clean MgO(100) surface, surface Mg atom (bonded to 5 O; 2.2 Å below the adsorbate-free surface's top heavy atom) beside intact adsorbed ZrCp(NMe2)3, coverage 0.71 per nm²
functional: PBEsol ΔSCF on r2SCAN+rVV10 geometries
remark: its lab check passed, but had no case like this; a bond of the surface opens
Mg 2p3/2 chemical shift referenced to the substrate's own Mg 2p3/2 line: 0.26 eV